Calculations on the W_C defect in 4H-SiC (4H, C h-site, q = 0, off-site relaxed W, akin to an interstitial plus adjacent vacancy, n_def = 1 × 10^20 cm^-3, directional average) with HSE06 (partly with r2SCAN force constants) + T-matrix and Boltzmann transport (remark: the same calculation in r2SCAN missed its lab check; from a small supercell, whose images affect the defect strongly) yield a κ_ph at 300 K for a 20 nm phonon-boundary scattering length of 20.9 W/m·K, a κ_ph at 300 K for a 100 nm phonon-boundary scattering length of 36.6 W/m·K and a κ_ph at 300 K for a 1000 nm phonon-boundary scattering length of 52.0 W/m·K.